Computed values

| formula | system | theory | remark | result |
|---|---|---|---|---|
| atomic B on the Rh(100) surface | 1.7 B atoms/nm², most stable site | BEEF-vdW on rescaled rev-vdW-DF2 geometries | the same calculation in rev-vdW-DF2 missed its lab check on pure metals | E_ads(B) vs. BH3(g) − 3/2 H2(g) (exothermic if < 0) -2.04 eV |
| one NO molecule on a suspended 1H-MoS2 monolayer with a MoS₆ vacancy (one Mo plus its six S neighbours) | - | HSE06-D3(BJ) on r2SCAN+rVV10 geometries | r2SCAN+rVV10 missed its lab check on the few such cases measured; the molecule can also react with the sheet | adsorption energy at the physisorption minimum (negative for binding) -0.159 eV |